Simulation summary

Si(110) with a monolayer of H (one on each outermost Si atom), etch step H2O2(g) → H2O (near the surface, with no covalent bond to it) + O (on the site's own Si and its neighbour Si), with the surface's Si-Si parted (the first reaction of H2O2 near the Si-Si back bond of (*Si)(*SiH)2SiF), 1.25 nm² cell
functional: r2SCAN+rVV10
remark: a structure isn't fully relaxed
change in the cell's outward dipole (at the transition state, from the surface before the step): -0.06 e Å
Hirshfeld charge of the reacting Si atom (at the transition state): 0.20 e